{"formula": "cyclo[CH(SiCl2)CHCHCHCH] adsorbate on tetragonal MoSi2(112) with Si termination", "xc": "rev-vdW-DF2", "remark": "this method missed its lab check; the surface itself rearranges", "E_form using HCl, SiH4, CH4 and H2 gases as references [eV]": 1.99}